According to r²SCAN, an O atom (bonded to 1 Ga and 2 Zn; 3.32 Å from the defect) at interstitial H (charge -1; as H on metal; nearest metals In at 1.8 Å, Ga at 2.4 Å, In at 2.6 Å, In at 3.2 Å and Zn at 3.4 Å) in amorphous In-Ga-Zn oxide (In:Ga:Zn = 2:1:1) (remark: such values missed their lab check; a learned potential made the glass; usually not the lowest form at this charge; includes a lasting rearrangement of the glass) has a ¹⁷O NMR quadrupolar coupling parameter C_Q of 5.34 MHz and an asymmetry ηQ of the quadrupole coupling tensor of 0.47.